DFT-PBEsol gives the YPtAg<sub>2</sub> (100) surface in #139 (8.0 Å thick) a specific surface energy of 1.6 J m⁻².

DFT-PBEsol predicts that Ti<sub>Rh</sub> in Rb<sub>3</sub>RhF<sub>6</sub> in #2 (substitution level 1/4) has a cell spin magnetic moment of 1 Bohr magnetons and a maximum site-projected spin moment of 0.697 Bohr magnetons.

r2SCAN+rVV10 gives Fe<sub>2</sub>GeO<sub>5</sub> in #63 (remark: doubtful: it includes the strain energy of another functional's geometry) a ΔE<sub>f</sub> of -1.7 eV atom⁻¹.

HISS predicts that Ta3Nb5N12 in Pm (remark: doubtful: the cells may differ in a second way, such as a distortion that only some of them made, so their differences needn't come from the stated change) has a DOS within ~0.4 eV of E<sub>F</sub> of 0.128 states/eV per atom.

DFT-PBEsol gives HfTaNb in P3m1 a cell volume per atom of 19 Å³/atom.

DFT-r2SCAN gives Nb3MoRu2 in P4/mmm a DOS within ~0.4 eV of E<sub>F</sub> of 0.821 states/eV per atom.

DFT-PBEsol predicts that the (110) surface of Hf3TiPd2 in P4mm (6.8 Å film) has an E<sub>vac</sub> − E<sub>F</sub> of 4.0 eV.

DFT-PBEsol gives the (11-20) surface of Hf2ZnN in R-3m (6.4 Å film) an E<sub>vac</sub> − E<sub>F</sub> of 3.3 eV.